Calculated properties

H transport along the coincidence interface of Cu(111) with SiO2(0001) (α-quartz, O-terminated), near-coincidence 4:1 cell, rotated through 0°, SiO2 layer under 2.8% and 2.8% in-plane strain by r2SCAN (remark: this method missed its lab check; an idealized interface) → segregation energy relative to the most stable site in bulk Cu (negative = favourable) -1.07 eV